{"compound": "CuAuBrI", "space_group": "Pmm2", "system": "at 3 GPa", "method": "PBEsol", "longest Cu–X distance (X = first-shell neighbor) [Å]": 2.513, "volume change [%]": -5.384}
{"compound": "Ir₃CuAl₁₂", "space_group": "Pmm2", "system": "P = 2.5 GPa", "method": "r2SCAN", "longest Cu–X distance (X = first-shell neighbor) [Å]": 2.852, "volume change [%]": -1.647}
{"compound": "LiNi₃Cu₃Sn", "space_group": "Amm2", "method": "r2SCAN", "longest Cu–X distance (X = first-shell neighbor) [Å]": 2.723}
{"compound": "Cu₂FeSnS₄", "space_group": "Fmm2", "method": "LDA", "longest Cu–X distance (X = first-shell neighbor) [Å]": 2.249}
{"compound": "AgCu₂Al₃", "space_group": "Fmm2", "system": "+0.8% (001) biaxial strain", "method": "r2SCAN", "longest Cu–X distance (X = first-shell neighbor) [Å]": 2.733, "strain perpendicular to the (001) plane [%]": -0.883}
{"compound": "enargite Cu₃AsS₄", "method": "PBEsol", "longest Cu–X distance (X = first-shell neighbor) [Å]": 2.279}
{"compound": "Ag₃Cu₂NiSn₂", "space_group": "Amm2", "system": "-1.5% (010) biaxial strain", "method": "PBEsol", "longest Cu–X distance (X = first-shell neighbor) [Å]": 3.158, "strain perpendicular to the (010) plane [%]": 2.205}
{"compound": "Cu₂H₂OS", "space_group": "Pm", "system": "+1.6% (001) biaxial strain", "method": "PBE", "longest Cu–X distance (X = first-shell neighbor) [Å]": 2.364, "strain perpendicular to the (001) plane [%]": -2.575}
{"compound": "Na₃CuO₂", "space_group": "Ibam", "method": "PBEsol", "longest Cu–X distance (X = first-shell neighbor) [Å]": 1.870}
{"compound": "CoCu", "space_group": "Pmm2", "system": "+0.75% (001) biaxial strain", "method": "PBEsol", "longest Cu–X distance (X = first-shell neighbor) [Å]": 2.542, "strain perpendicular to the (001) plane [%]": -0.615}
{"compound": "Cu₄CoNiSn₂", "space_group": "Amm2", "system": "-2.4% axial strain in the [001] direction", "method": "PBE", "longest Cu–X distance (X = first-shell neighbor) [Å]": 2.863, "mean lateral strain ε_lat [%]": 0.809}
{"compound": "RuCuGa₄", "space_group": "Pmmm", "system": "+0.75% (001) biaxial strain", "method": "LDA", "longest Cu–X distance (X = first-shell neighbor) [Å]": 2.545, "strain perpendicular to the (001) plane [%]": -0.549}
{"compound": "Ru₂CuNi", "space_group": "Pmmm", "method": "PBEsol", "longest Cu–X distance (X = first-shell neighbor) [Å]": 2.611}
{"compound": "CuMn₂BiSe₄", "space_group": "Cm", "system": "+2% axial strain in the [010] direction", "method": "PBEsol", "longest Cu–X distance (X = first-shell neighbor) [Å]": 2.431, "mean lateral strain ε_lat [%]": -0.722}
{"compound": "AgCuAs2S2", "space_group": "Pmn21", "system": "-2% biaxial strain in the (010) plane", "method": "PBE", "longest Cu–X distance (X = first-shell neighbor) [Å]": 2.430, "strain perpendicular to the (010) plane [%]": 1.695}
{"compound": "Ni₆AuCu₂Sn₃", "space_group": "Immm", "system": "+1% (100) biaxial strain", "method": "PBEsol", "longest Cu–X distance (X = first-shell neighbor) [Å]": 2.856, "strain perpendicular to the (100) plane [%]": -1.026}
{"compound": "Mn2Cu2GeSb", "space_group": "Pmm2", "system": "+2% biaxial strain in the (100) plane", "method": "PBEsol", "longest Cu–X distance (X = first-shell neighbor) [Å]": 2.828, "strain perpendicular to the (100) plane [%]": -1.961}
{"compound": "Cu₄Al₃", "space_group": "C2/m", "system": "-1% (001) biaxial strain", "method": "r2SCAN", "longest Cu–X distance (X = first-shell neighbor) [Å]": 2.711, "strain perpendicular to the (001) plane [%]": 1.329}
{"compound": "CuInAl", "space_group": "Amm2", "system": "+0.5% uniaxial strain along [100]", "method": "PBE", "longest Cu–X distance (X = first-shell neighbor) [Å]": 2.822, "mean lateral strain ε_lat [%]": -0.176}
{"compound": "vesignieite (BaH₂Cu₃V₂O₁₀)", "space_group": "C2/m", "system": "+2% (010) biaxial strain", "method": "PBEsol", "longest Cu–X distance (X = first-shell neighbor) [Å]": 1.999, "strain perpendicular to the (010) plane [%]": -2.414}
{"compound": "Ag5CuSn2", "space_group": "Pmm2", "method": "r2SCAN", "longest Cu–X distance (X = first-shell neighbor) [Å]": 3.018}
{"compound": "CuGaW₂O₈", "space_group": "P2", "system": "-3.6% axial strain in the [001] direction", "method": "r2SCAN", "longest Cu–X distance (X = first-shell neighbor) [Å]": 2.273, "mean lateral strain ε_lat [%]": 1.334}
{"compound": "NiCu₃", "space_group": "Pmmm", "system": "-2.4% (001) biaxial strain", "method": "PBE", "longest Cu–X distance (X = first-shell neighbor) [Å]": 2.667, "strain perpendicular to the (001) plane [%]": 2.523}
{"compound": "IrNi₅Cu₂Al₈", "space_group": "Cmmm", "system": "-1% (001) biaxial strain", "method": "PBEsol", "longest Cu–X distance (X = first-shell neighbor) [Å]": 2.523, "strain perpendicular to the (001) plane [%]": 0.713}